Simulation summary

ordered Ge$_{0.25}$Si$_{0.75}$O$_2$ (space group C2, #5) / HSE06@PBE / computed band gap E$_g$: 6.74 eV
Sr$_2$ZrSnO$_6$ (space group P4/mmm, #123) / HSE06@PBE / computed band gap E$_g$: 5.75 eV
BaSrLaRuO6 (space group R3), -4.5% biaxial strain in the (0001) plane, other dimensions held / DFT (PBE) / computed band gap E$_g$: 0.32 eV
AgNbS3 (space group R3c) / HSE06@PBE / computed band gap E$_g$: 1.09 eV
ThCo$_2$Ge$_2$ (space group P4/nmm, #129), no spin / DFT-LDA / computed band gap E$_g$: 0.00 eV
GeTi$_3$O$_8$ (space group P312, #149), -1.5% uniaxial strain along [0001] / DFT-LDA / computed band gap E$_g$: 3.54 eV
Mg$_2$HgZn$_3$S$_6$ (space group P3m1, #156) / DFT (r2SCAN) / computed band gap E$_g$: 1.48 eV
Al3P2As (space group I-4m2) / DFT-LDA / computed band gap E$_g$: 1.34 eV